DFT results

γ-InSe (R3m) with Cd on 6.25% of the In sites (1.1×10²¹ cm⁻³), bulk layered crystal, periodic array of neutral dopants, site beside 3 Se and 1 In (in its layer's lower half, along z), at the undoped r2SCAN+rVV10 lattice, site symmetry 3m, no spin-orbit coupling; r2SCAN on r2SCAN+rVV10 geometries (remark: the same calculation in HSE06 missed its lab check; another form is close in energy, and other methods may prefer it); calculated Δ(EC − EV) of the pristine host with the same density p of jellium-compensated holes 0.034 eV; optical band gap widening (undoped host, same hole concentration, jellium background) 0.919 eV; conductivity effective mass of the undoped host with an equal hole concentration in jellium 0.675 m_0; unscreened plasma frequency ħω_p (undoped host, same hole density, compensating jellium) 1.47 eV
ZnO (P63mc) with Ce on 2.78% of the Zn sites (1.2×10²¹ cm⁻³), periodic array of neutral dopants, at the undoped r2SCAN lattice, site symmetry m, no spin-orbit coupling; TASK on r2SCAN geometries (remark: the same calculation in HSE06 missed its lab check; another form is close in energy, and other methods may prefer it); calculated host band gap change from the same number of free electrons alone (jellium countercharge, no dopant atoms) -0.068 eV; increase in the optical gap ΔEg,opt (undoped host, equal electron density in jellium) 1.225 eV; optical effective mass of the undoped host with the same number of electrons added in a jellium background 0.458 m_0; Drude plasma frequency of the pristine host with the same electron concentration and a uniform compensating background 1.88 eV
P4̅m2 InAlP2 with Te at 6.8×10²⁰ cm⁻³ on 3.12% of P sites, ordered alloy, periodic array of neutral dopants, at the undoped r2SCAN lattice, no spin-orbit coupling; LAK on r2SCAN geometries (remark: the same calculation in HSE06 missed its lab check); calculated host band gap change from the same number of free electrons alone (jellium countercharge, no dopant atoms) 0.001 eV
P_Se-substituted γ-InSe (R3m) at an P fraction of 3.12% on the Se site, 5.3×10²⁰ cm⁻³, bulk layered crystal, periodic array of neutral dopants, site beside 3 In (in its layer's lower half, along z), at the undoped r2SCAN+rVV10 lattice, site symmetry 3m, no spin-orbit coupling; r2SCAN on r2SCAN+rVV10 geometries (remark: the same calculation in HSE06 missed its lab check; another form is close in energy, and other methods may prefer it); calculated Δ(EC − EV) of the pristine host with the same density p of jellium-compensated holes 0.017 eV; optical band gap widening (undoped host, same hole concentration, jellium background) 0.627 eV; conductivity effective mass of the undoped host with an equal hole concentration in jellium 0.551 m_0; unscreened plasma frequency ħω_p (undoped host, same hole density, compensating jellium) 1.15 eV
As-doped diamond (Fd-3m) with [As] = 2.8×10²¹ cm⁻³ (1.56 at.% on C sites), periodic array of neutral dopants, at the undoped r2SCAN lattice, no spin-orbit coupling; LAK on r2SCAN geometries (remark: the same calculation in HSE06 missed its lab check); calculated host band gap change from the same number of free electrons alone (jellium countercharge, no dopant atoms) -0.015 eV; optical effective mass of the undoped host with the same number of electrons added in a jellium background 0.430 m_0; Drude plasma frequency of the pristine host with the same electron concentration and a uniform compensating background 2.98 eV
Ge-site-doped SiGe (F-43m) with 7.3×10²⁰ Be atoms per cm³ (3.12% of that sublattice), ordered alloy, periodic array of neutral dopants, at the undoped r2SCAN lattice, no spin-orbit coupling; TASK on r2SCAN geometries (remark: the same calculation in HSE06 missed its lab check); calculated Δ(EC − EV) of the pristine host with the same density p of jellium-compensated holes 0.035 eV; conductivity effective mass of the undoped host with an equal hole concentration in jellium 0.323 m_0; unscreened plasma frequency ħω_p (undoped host, same hole density, compensating jellium) 2.50 eV
Si-site-doped SiGe (F-43m) with 7.3×10²⁰ Be atoms per cm³ (3.12% of that sublattice), ordered alloy, periodic array of neutral dopants, at the undoped r2SCAN lattice, no spin-orbit coupling; r²SCAN (remark: the same calculation in HSE06 missed its lab check); calculated Δ(EC − EV) of the pristine host with the same density p of jellium-compensated holes 0.032 eV; conductivity effective mass of the undoped host with an equal hole concentration in jellium 0.349 m_0; unscreened plasma frequency ħω_p (undoped host, same hole density, compensating jellium) 2.41 eV
GaSb (F-43m) with Si on 1.56% of the Sb sites (2.7×10²⁰ cm⁻³), periodic array of neutral dopants, at the undoped r2SCAN+rVV10 lattice, no spin-orbit coupling; TASK on r2SCAN geometries (remark: the same calculation in HSE06 missed its lab check); calculated Δ(EC − EV) of the pristine host with the same density p of jellium-compensated holes 0.000 eV; optical band gap widening (undoped host, same hole concentration, jellium background) 0.321 eV; conductivity effective mass of the undoped host with an equal hole concentration in jellium 0.293 m_0; unscreened plasma frequency ħω_p (undoped host, same hole density, compensating jellium) 1.14 eV
heavily carbon-doped AlSb (F-43m, 1.1×10²¹ dopant atoms/cm³ on 6.25% of the antimony sites), periodic array of neutral dopants, at the undoped r2SCAN+rVV10 lattice, no spin-orbit coupling; TASK on r2SCAN geometries (remark: the same calculation in HSE06 missed its lab check); calculated Δ(EC − EV) of the pristine host with the same density p of jellium-compensated holes 0.039 eV; conductivity effective mass of the undoped host with an equal hole concentration in jellium 0.437 m_0; unscreened plasma frequency ħω_p (undoped host, same hole density, compensating jellium) 1.84 eV
Zn-site-doped ZnSe (F-43m) with 6.9×10²⁰ Al atoms per cm³ (3.12% of that sublattice), periodic array of neutral dopants, at the undoped r2SCAN lattice, no spin-orbit coupling; r²SCAN (remark: the same calculation in HSE06 missed its lab check); calculated host band gap change from the same number of free electrons alone (jellium countercharge, no dopant atoms) -0.016 eV
cubic BN (F-43m) containing 5.3×10²¹ cm⁻³ substitutional Be on B sites (6.25% site fraction), periodic array of neutral dopants, at the undoped r2SCAN lattice, no spin-orbit coupling; r²SCAN (remark: the same calculation in HSE06 missed its lab check); calculated Δ(EC − EV) of the pristine host with the same density p of jellium-compensated holes 0.106 eV; conductivity effective mass of the undoped host with an equal hole concentration in jellium 0.765 m_0; unscreened plasma frequency ħω_p (undoped host, same hole density, compensating jellium) 3.10 eV
In-site-doped InSb (F-43m) with 4.5×10²⁰ Hg atoms per cm³ (3.12% of that sublattice), periodic array of neutral dopants, at the undoped r2SCAN+rVV10 lattice, no spin-orbit coupling; LAK on r2SCAN geometries (remark: the same calculation in HSE06 missed its lab check); calculated Δ(EC − EV) of the pristine host with the same density p of jellium-compensated holes -0.002 eV; optical band gap widening (undoped host, same hole concentration, jellium background) 0.397 eV; conductivity effective mass of the undoped host with an equal hole concentration in jellium 0.381 m_0; unscreened plasma frequency ħω_p (undoped host, same hole density, compensating jellium) 1.28 eV
HfS2:Cl (space group P-3m1) with Cl substituting 1.04% of S, [Cl_S] = 3.1×10²⁰ cm⁻³, bulk layered crystal, periodic array of neutral dopants, at the undoped r2SCAN+rVV10 lattice, no spin-orbit coupling; LAK on r2SCAN+rVV10 geometries (remark: the same calculation in HSE06 missed its lab check); calculated host band gap change from the same number of free electrons alone (jellium countercharge, no dopant atoms) 0.006 eV; optical effective mass of the undoped host with the same number of electrons added in a jellium background 0.700 m_0; Drude plasma frequency of the pristine host with the same electron concentration and a uniform compensating background 0.782 eV
InGaZnO4 (R3m) with Y on 11.1% of the Zn sites (1.4×10²¹ cm⁻³), crystal with Ga and Zn in separate layers, periodic array of neutral dopants, at the undoped r2SCAN lattice, no spin-orbit coupling; HSE06 on r2SCAN geometries (remark: this method missed its lab check); calculated host band gap change from the same number of free electrons alone (jellium countercharge, no dopant atoms) -0.130 eV; increase in the optical gap ΔEg,opt (undoped host, equal electron density in jellium) 1.257 eV; optical effective mass of the undoped host with the same number of electrons added in a jellium background 0.443 m_0; Drude plasma frequency of the pristine host with the same electron concentration and a uniform compensating background 2.06 eV
anatase-phase TiO2 (space group I41/amd) with 1.56% of the Ti atoms replaced by Ta (4.6×10²⁰ cm⁻³), periodic array of neutral dopants, at the undoped r2SCAN lattice, no spin-orbit coupling; r²SCAN (remark: the same calculation in HSE06 missed its lab check); calculated host band gap change from the same number of free electrons alone (jellium countercharge, no dopant atoms) 0.021 eV; optical effective mass of the undoped host with the same number of electrons added in a jellium background 0.773 m_0; Drude plasma frequency of the pristine host with the same electron concentration and a uniform compensating background 0.903 eV